Computed values

Zn₂SI₂ (P-3m1) by r2SCAN+rVV10 -> density 4.79 g/cm³, cohesive energy 2.41 eV/atom, states at Fermi level 0.288 per eV per atom
InTi₄S₈ (R-3m) by r²SCAN -> density 3.36 g/cm³, energy above competing phases 13 meV/atom, cohesive energy 4.87 eV/atom, states at Fermi level 0.32 per eV per atom
Cu(BF₄)F₂ (P2₁/c) by r2SCAN+rVV10 -> density 3.52 g/cm³, energy above competing phases 30 meV/atom, cohesive energy 4.30 eV/atom
KY₂AgO₄ (P-3m1) by r²SCAN -> density 4.97 g/cm³, energy above competing phases 4 meV/atom, cohesive energy 5.66 eV/atom
Pd₅RhTe₄ (C2) by PBEsol -> density 9.27 g/cm³, energy above competing phases 32 meV/atom, states at Fermi level 0.38 per eV per atom
Nd₂Zn₂SbAsO₂ (P2/m) by HSE06 -> density 6.70 g/cm³
KCuZnTiSe₃S (P1) by r²SCAN -> density 3.63 g/cm³, energy above competing phases 43 meV/atom, cohesive energy 3.76 eV/atom
ordered Ta₁.₂₅Nb₀.₇₅C (P2₁/m) by r²SCAN -> density 12.27 g/cm³, energy above competing phases 6 meV/atom, cohesive energy 8.12 eV/atom, states at Fermi level 0.24 per eV per atom
Tl8Ge5O14 (R-3c) by r²SCAN -> density 6.90 g/cm³, energy above competing phases -27 meV/atom, cohesive energy 4.21 eV/atom
RhAlSb (F-43m) by PBEsol -> density 7.45 g/cm³, states at Fermi level 0.39 per eV per atom
scheelite-type barium tungstate by r2SCAN+rVV10 -> density 6.44 g/cm³, energy above competing phases -64 meV/atom, cohesive energy 6.55 eV/atom [lab value: density = 6.4 g/cm³ (tetragonal)]
Y₂Ni₆Rh₆As₈H (P1), non-spin-polarized by r²SCAN -> density 8.90 g/cm³, cohesive energy 4.66 eV/atom, states at Fermi level 0.458 per eV per atom
ordered Hg₀.₅Zn₀.₅Sn₀.₇₅Ge₀.₂₅P₂ (P-4) by r2SCAN+rVV10 -> density 5.46 g/cm³, energy above competing phases 29 meV/atom, cohesive energy 3.11 eV/atom
niobium(V) oxide (Nb₂O₅) (I-4m2) by r²SCAN -> density 4.53 g/cm³, energy above competing phases 53 meV/atom, cohesive energy 6.70 eV/atom [lab value: Nb2O5 (phase not stated): density = 4.47 g/cm³, cohesive energy = 6.79 eV per atom]
MgIr₂S₄ (Fd-3m) by r²SCAN -> density 6.82 g/cm³, energy above competing phases 32 meV/atom, cohesive energy 4.78 eV/atom
LiAg₃O₄ (P2/m) by r²SCAN -> density 6.36 g/cm³, energy above competing phases 15 meV/atom, cohesive energy 3.21 eV/atom, states at Fermi level 0.33 per eV per atom